Ga-Zn-O in the amorphous phase (Ga:Zn at. ratio 5:1), O atom (bonded to 2 Ga and 1 Zn; 2.69 Å from the defect) at an O vacancy with one H 2.2 Å away (charge -1; as H on metal; the missing O was bonded to 2 Ga and 1 Zn; the metals nearest to the vacant site are Ga at 1.4 Å, Ga at 1.6 Å, Zn at 2.4 Å, Ga at 2.7 Å and Zn at 3.1 Å); HSE06 on r2SCAN geometries (remark: such values missed their lab check; a learned potential made the glass; metals trap two of the electrons); ¹⁷O quadrupolar coupling constant C_Q: 5.69 MHz
In-Ga-O in the amorphous phase (In:Ga at. ratio 1:5), O atom (bonded to 1 In and 2 Ga at 1.83 to 2.15 Å), pristine, quenched model 6; r2SCAN (remark: such values missed their lab check; a learned potential made the glass); ¹⁷O quadrupolar coupling constant C_Q: 5.25 MHz; EFG asymmetry parameter η: 0.50
Ga-Zn-O in the amorphous phase (Ga:Zn at. ratio 2:1), O atom (bonded to 2 Ga and 1 Zn at 1.84 to 1.92 Å), pristine, quenched model 8; r2SCAN (remark: such values missed their lab check; a learned potential made the glass); ¹⁷O quadrupolar coupling constant C_Q: 5.61 MHz; EFG asymmetry parameter η: 0.20
amorphous Ga-Zn oxide (Ga:Zn = 1:1), O atom (bonded to 2 Ga and 1 Zn at 1.84 to 2.03 Å), defect-free, quenched sample 8; r2SCAN (remark: such values missed their lab check; a learned potential made the glass); ¹⁷O quadrupolar coupling constant C_Q: 5.46 MHz; EFG asymmetry parameter η: 0.48
In-Ga-O in the amorphous phase (In:Ga at. ratio 1:2), O atom (bonded to 1 In and 3 Ga; 2.42 Å from the defect) at an O vacancy (charge +2; the missing O was bonded to 3 In and 1 Ga; nearest metals In at 2.3 Å, In at 2.3 Å, Ga at 2.5 Å, In at 2.9 Å and Ga at 3.6 Å); LAK on r2SCAN geometries (remark: such values missed their lab check; a learned potential made the glass; includes a lasting rearrangement of the glass); ¹⁷O quadrupolar coupling constant C_Q: 2.16 MHz
amorphous mixed oxide of indium, gallium and zinc in the atomic proportions 3:2:1, O atom (bonded to 3 In; 2.47 Å from the defect) at interstitial H (charge -1; as H on metal; nearest metals Ga at 1.6 Å, In at 2.3 Å, Zn at 2.7 Å, In at 2.8 Å and In at 3.3 Å); HSE06 on r2SCAN geometries (remark: such values missed their lab check; a learned potential made the glass; usually not the lowest form at this charge); ¹⁷O quadrupolar coupling constant C_Q: 6.38 MHz
amorphous In-Ga-Zn oxide (In:Ga:Zn = 1:4:1), O atom (bonded to 1 In and 2 Ga; 3.40 Å from the defect) at an O vacancy (charge 0; the missing O was bonded to 1 In and 2 Ga; nearest metals In at 1.2 Å, Ga at 1.6 Å, Ga at 3.2 Å, Ga at 3.3 Å and Ga at 3.4 Å); HSE06 on r2SCAN geometries (remark: such values missed their lab check; a learned potential made the glass; includes a lasting rearrangement of the glass; the sign means little, as η is near 1); ¹⁷O quadrupolar coupling constant C_Q: 4.21 MHz
amorphous In-Zn oxide (In:Zn = 2:1), O atom (of a hydroxyl; neighbours Zn at 2.00 Å (which has 4 O), Zn at 2.08 Å (5 O), In at 2.30 Å (6 O); H at 0.976 Å; 0.98 Å from the defect) at interstitial H (charge -1; as a hydroxyl; nearest metals Zn at 2.4 Å, Zn at 2.5 Å, In at 2.7 Å, In at 2.8 Å and In at 3.0 Å); LAK on r2SCAN geometries (remark: such values missed their lab check; a learned potential made the glass; metals trap two of the electrons, and in HSE06 such forms are almost never as stable as charge +1; includes a lasting rearrangement of the glass); ¹⁷O quadrupolar coupling constant C_Q: -6.22 MHz; EFG asymmetry parameter η: 0.40
Ga-Zn-O in the amorphous phase (Ga:Zn at. ratio 1:2), O atom (bonded to 1 Ga and 3 Zn; 3.08 Å from the defect) at interstitial H (charge +1; as a hydroxyl; nearest metals Zn at 2.5 Å, Zn at 2.5 Å, Zn at 2.5 Å, Zn at 2.8 Å and Zn at 2.8 Å); r2SCAN (remark: such values missed their lab check; a learned potential made the glass); ¹⁷O quadrupolar coupling constant C_Q: -2.51 MHz; EFG asymmetry parameter η: 0.52
amorphous In-Zn oxide (In:Zn = 1:2), O atom (bonded to 1 In and 3 Zn; 3.16 Å from the defect) at an O vacancy (charge +2; the missing O was bonded to 1 In and 3 Zn; nearest metals Zn at 1.8 Å, In at 2.5 Å, Zn at 2.5 Å, Zn at 2.6 Å and In at 3.3 Å); LAK on r2SCAN geometries (remark: such values missed their lab check; a learned potential made the glass; includes a lasting rearrangement of the glass); ¹⁷O quadrupolar coupling constant C_Q: 2.26 MHz
amorphous In-Ga-Zn oxide (In:Ga:Zn = 2:3:1), O atom (bonded to 4 In at 2.10 to 2.24 Å), defect-free, quenched sample 5; r2SCAN (remark: such values missed their lab check; a learned potential made the glass); ¹⁷O quadrupolar coupling constant C_Q: -1.45 MHz; EFG asymmetry parameter η: 0.87
amorphous mixed oxide of indium, gallium and zinc in the atomic proportions 2:1:3, O atom (bonded to 1 In, 1 Ga and 1 Zn at 1.80 to 2.09 Å), pristine, quenched model 5; HSE06 on r2SCAN geometries (remark: such values missed their lab check; a learned potential made the glass); ¹⁷O quadrupolar coupling constant C_Q: 5.25 MHz
amorphous mixed oxide of indium, gallium and zinc in the atomic proportions 3:1:1, O atom (bonded to 2 In, 1 Ga and 1 Zn; 3.65 Å from the defect) at interstitial H (charge +1; as a hydroxyl; nearest metals In at 2.6 Å, In at 2.6 Å, In at 2.6 Å, Ga at 2.7 Å and In at 2.8 Å); r2SCAN (remark: such values missed their lab check; a learned potential made the glass; includes a lasting rearrangement of the glass); ¹⁷O quadrupolar coupling constant C_Q: 2.24 MHz; EFG asymmetry parameter η: 0.37
In-Zn-O in the amorphous phase (In:Zn at. ratio 5:1), O atom (bonded to 3 In; 2.80 Å from the defect) at an O vacancy holding one H (charge +1; as H on metal; the missing O was bonded to 4 In; nearest metals In at 2.1 Å, In at 2.2 Å, In at 2.2 Å, In at 2.4 Å and In at 3.8 Å); HSE06 on r2SCAN geometries (remark: such values missed their lab check; a learned potential made the glass; includes a lasting rearrangement of the glass); ¹⁷O quadrupolar coupling constant C_Q: 6.49 MHz
In-Ga-O in the amorphous phase (In:Ga at. ratio 2:1), O atom (bonded to 2 In and 2 Ga; 3.77 Å from the defect) at an O vacancy (charge 0; the missing O was bonded to 1 In and 2 Ga; nearest metals In at 1.5 Å, Ga at 1.9 Å, In at 3.2 Å, Ga at 3.2 Å and Ga at 3.4 Å); HSE06 on r2SCAN geometries (remark: such values missed their lab check; a learned potential made the glass; includes a lasting rearrangement of the glass); ¹⁷O quadrupolar coupling constant C_Q: -1.03 MHz